{"compound": "tetragonal SrC2", "space_group": "I4/mmm", "method": "a fit to the RPA's screening (on r2SCAN's bands)", "inverse screening length [Å⁻¹]": 1.32}
{"compound": "Cs₂Li₂CuGaSe₄", "space_group": "C222, #21", "method": "a fit to the RPA's screening (on r2SCAN's bands)", "inverse screening length [Å⁻¹]": 1.18}
{"compound": "BaCaH4", "space_group": "P21/m", "method": "a fit to the RPA's screening (on r2SCAN's bands)", "inverse screening length [Å⁻¹]": 1.22}
{"compound": "RbTaN2", "space_group": "Pna21", "method": "a fit to the RPA's screening (on r2SCAN's bands)", "inverse screening length [Å⁻¹]": 1.24}
{"compound": "V2O5", "space_group": "C2/m", "method": "a fit to the RPA's screening (on r2SCAN's bands)", "inverse screening length [Å⁻¹]": 1.27}
{"compound": "LiGaS2", "space_group": "I-42d", "method": "a fit to the RPA's screening (on r2SCAN's bands)", "inverse screening length [Å⁻¹]": 1.22}
{"compound": "CaCu₂Se₂", "space_group": "P-3m1, #164", "method": "a fit to the RPA's screening (on r2SCAN's bands)", "inverse screening length [Å⁻¹]": 1.30}
{"compound": "RbBa₂Sr₂Ca₂H₅S₄", "space_group": "C2/m, #12", "method": "a fit to the RPA's screening (on r2SCAN's bands)", "inverse screening length [Å⁻¹]": 1.21}
{"compound": "Li4Sr4Ga3AlN8", "space_group": "Pm", "method": "a fit to the RPA's screening (on r2SCAN's bands)", "inverse screening length [Å⁻¹]": 1.33}
{"compound": "LaAl₂N₃", "space_group": "Cmc2₁, #36", "method": "a fit to the RPA's screening (on r2SCAN's bands)", "inverse screening length [Å⁻¹]": 1.37}
{"compound": "Li₂AcInSe₄", "space_group": "P3₁21, #152", "method": "a fit to the RPA's screening (on r2SCAN's bands)", "inverse screening length [Å⁻¹]": 1.16}
{"compound": "Zn₁₂Sn₁₂BiAs₆P₁₇", "space_group": "P1, #1", "method": "a fit to the RPA's screening (on r2SCAN's bands)", "inverse screening length [Å⁻¹]": 1.19}
{"compound": "SrZnO₂ (strontium zinc oxide)", "space_group": "Pnma, #62", "method": "a fit to the RPA's screening (on r2SCAN's bands)", "inverse screening length [Å⁻¹]": 1.41}
{"compound": "ZnMoO₄ (zinc molybdate)", "space_group": "P-1, #2", "method": "a fit to the RPA's screening (on r2SCAN's bands)", "inverse screening length [Å⁻¹]": 1.32}
{"compound": "B₁₇PN₁₈", "space_group": "P3m1, #156", "method": "a fit to the RPA's screening (on r2SCAN's bands)", "inverse screening length [Å⁻¹]": 1.36}
{"compound": "Li2Ca2MgSn2Te6", "space_group": "R3m", "method": "a fit to the RPA's screening (on r2SCAN's bands)", "inverse screening length [Å⁻¹]": 1.13}
{"compound": "Y₃BiO₆", "space_group": "P-1, #2", "method": "a fit to the RPA's screening (on r2SCAN's bands)", "inverse screening length [Å⁻¹]": 1.35}
{"compound": "chalcopyrite CuBTe₂", "method": "a fit to the RPA's screening (on r2SCAN's bands)", "inverse screening length [Å⁻¹]": 1.26}
{"compound": "YNb3O6", "space_group": "P6322", "method": "a fit to the RPA's screening (on r2SCAN's bands)", "inverse screening length [Å⁻¹]": 1.39}
{"compound": "(AsH₃)(As₄S₄)", "space_group": "P1, #1", "method": "a fit to the RPA's screening (on r2SCAN's bands)", "inverse screening length [Å⁻¹]": 1.16}
{"compound": "SeO2", "space_group": "Pmc21", "method": "a fit to the RPA's screening (on r2SCAN's bands)", "inverse screening length [Å⁻¹]": 1.32}
{"compound": "ThTe₂ (thorium ditelluride)", "space_group": "P-3m1, #164", "method": "a fit to the RPA's screening (on r2SCAN's bands)", "inverse screening length [Å⁻¹]": 1.17}
{"compound": "MgNiIn₄Al₄F₃₀", "space_group": "P-1, #2", "method": "a fit to the RPA's screening (on r2SCAN's bands)", "inverse screening length [Å⁻¹]": 1.42}
{"compound": "ZnBeO₂", "space_group": "I-42d, #122", "method": "a fit to the RPA's screening (on r2SCAN's bands)", "inverse screening length [Å⁻¹]": 1.49}
{"compound": "CuZn₂GaTe₄", "space_group": "I-42m, #121", "method": "a fit to the RPA's screening (on r2SCAN's bands)", "inverse screening length [Å⁻¹]": 1.18}
{"compound": "CaPa₂CO₄", "space_group": "R-3m, #166", "method": "a fit to the RPA's screening (on r2SCAN's bands)", "inverse screening length [Å⁻¹]": 1.41}
{"compound": "Y12O12(CN2)4TeSe", "space_group": "P-3m1", "method": "a fit to the RPA's screening (on r2SCAN's bands)", "inverse screening length [Å⁻¹]": 1.34}
{"compound": "AlTe", "space_group": "P63/mmc", "method": "a fit to the RPA's screening (on r2SCAN's bands)", "inverse screening length [Å⁻¹]": 1.11}
{"compound": "NaAgAl₂F₈", "space_group": "Amm2, #38", "method": "a fit to the RPA's screening (on r2SCAN's bands)", "inverse screening length [Å⁻¹]": 1.44}
{"compound": "Zn₈In₃Ga₅O₂₀", "space_group": "P1, #1", "method": "a fit to the RPA's screening (on r2SCAN's bands)", "inverse screening length [Å⁻¹]": 1.41}
{"compound": "GeSiB₅", "space_group": "C2, #5", "method": "a fit to the RPA's screening (on r2SCAN's bands)", "inverse screening length [Å⁻¹]": 1.37}
{"compound": "MgO", "space_group": "R-3m", "method": "a fit to the RPA's screening (on r2SCAN's bands)", "inverse screening length [Å⁻¹]": 1.46}